First-principles data

We ran ensemble Monte Carlo (on r2SCAN's valleys corrected by HSE06) on rutile germanium dioxide in No. 136 (bands: hse06, direction: fastest, kelvin: 300, field: 100, length: 50) and found that its mean electron velocity over the first 50 nm of travel (E = 100 kV/cm) is 1.52 10⁷ cm/s and its Monte Carlo electron mobility along the field is 470 cm² V⁻¹ s⁻¹. We ran r2SCAN+rVV10 on a (100)-oriented CuAg2AsSe4 surface in No. 82 and found that its surface energy per unit area is 0.48 J/m2. We ran r²SCAN on W6O15N in No. 10 and found that its photon-energy span of the optically clear window above the lowest-lying plasmon mode is 1.04 eV, its energy width of the hyperbolic regime is 0.43 eV, its C* (CIE L*C*h) is 35, its perceptual lightness L* is 51, its a* is 28 and its b* color value (+ yellow, − blue) is 20. We ran r²SCAN on Ge2SiN4 in No. 11 and found that its volume is 11.7 A^3/atom.